| Crystal | Space group | System | Theory | Remark | Surface energy [J/m²] |
|---|---|---|---|---|---|
| (001) orthorhombic MnAu<sub>2</sub>Sn<sub>6</sub> surface | No. 71 | 14.3 Å film | DFT (r2SCAN) | doubtful: it includes the strain energy of another functional's geometry | 0.5 |